Simulation summary

optB88-vdW//rev-vdW-DF2 gives the dissociation of adsorbed CH$_3$CH$_2$I into CH$_2$CH$_2$I* and H* on Ru(0001) carrying 0.6 p-cymene per nm² (1.59 nm² cell, cymene: p-cymene) (remark: the same calculation in rev-vdW-DF2 missed its lab check on clean surfaces' barriers; the saddle is mainly another motion than the bond's breaking; a reactant or product has no intact minimum; further bonds break past the saddle) an activation barrier from the adsorbed reactant of 0.18 eV.
RPBE//rev-vdW-DF2 predicts that the elementary step N$_2$H$_4$(ad) → NH$_2$NH(ad) + H(ad) on acac-modified Rh(211) (ligand density 1.7 nm⁻²) (1.78 nm² cell, acac: acetylacetonate) has an activation barrier from the adsorbed reactant of 0.92 eV and a reverse activation barrier from the separately adsorbed products of 1.01 eV.